## beta-N4Si3 [No. 176], H_i–H_i complex, charge 0, atom: N with 3 Si at 1.73 to 1.74 Å, 2.5 Å from the defect
PBEsol ΔSCF on r2SCAN geometries results
remark: such values missed their lab check
N 1s BE shift referenced to the same crystallographic site in the pristine host: -0.07 eV
N 1s core-level binding energy shift relative to the average over N sites in the perfect crystal: 0.03 eV

## α-cristobalite SiO2(101) with 4.9 single silanols per nm², N atom (in C8H26N4Zr; bonded to 2 C and Zr; one of 2 alike) of reacted Zr(NMe2)4 (turned into C8H26N4Zr (with H2 from the slab, on O)), coverage 0.61 per nm²
PBEsol ΔSCF on r2SCAN+rVV10 geometries results
remark: not checked against measurements; other products may be lower
N 1s core-electron binding energy shift (ΔCEBE) from N attached to 2 C and one Zr in gaseous Zr(N(CH3)2)4: 0.55 eV

## (0001) face of ruthenium with 25% of its hcp hollows filled by oxygen in a 2×2 superstructure, N atom (bonded to 2 C and Zr; one of 2 alike) of intact adsorbed ZrCp(NMe2)3, coverage = 0.99/nm2
RPBE ΔSCF on r2SCAN+rVV10 geometries results
remark: not checked against measurements; the hole is probably overscreened in this small cell
N 1s CLS vs. N bonded to 2 C and Zr in gaseous tris(dimethylamido)cyclopentadienylzirconium(IV), aligned to the vacuum level by adding the adsorbate-free slab's work function: 0.16 eV

## amorphous HfO2 bearing 6.7 OH groups per square nanometer, N atom (bonded to H, N and C; donating an H bond to O) of intact adsorbed benzotriazole, coverage = 0.84/nm2
HSE06 ΔSCF on r2SCAN+rVV10 geometries results
remark: not checked against measurements; one small patch, and a learned potential made the glass
core-level N 1s binding-energy shift (relative to N bonded to H, C and N in gaseous benzotriazole): -1.15 eV

## GaN, Al_Ga–N_i complex, charge -1, atom: N with 1 N at 1.49 Å, 2 Ga at 1.80 to 2.12 Å and 1 Al at 1.85 Å, part of the defect
HSE06 ΔSCF on r2SCAN geometries results
remark: such values missed their lab check
N 1s binding energy shift with respect to the pristine bulk: -1.15 eV